Calculated properties

formula  case  method  remark  ²⁷Al Fermi contact coupling A_iso [MHz]  axial part b of the aluminum-27 hyperfine interaction (A∥ = A_iso + 2b) [MHz]
corundum (aluminum(III) oxide)  Mg–N complex (MgAl–NO), charge +1, spin 1/2, about C1 symmetry, nucleus: Al with 5 O at 1.85 to 1.97 Å and 1 N at 1.93 Å, 1.93 Å from the atom with the most spin  DFT-HSE06  the isotropic part lacks core polarization  -23.3  0.99